We ran HSE06 on a (101)-oriented surface of VRuAg$_2$ (P4/nmm) (8.6 Å thick film) and found that its calculated band-gap energy is 0.00 eV.
We ran PBEsol on a (100)-oriented surface of Cd$_2$Hg$_2$ZnS$_5$ (I$\bar{4}$m2) (4.0 Å thick film) and found that its calculated band-gap energy is 1.65 eV.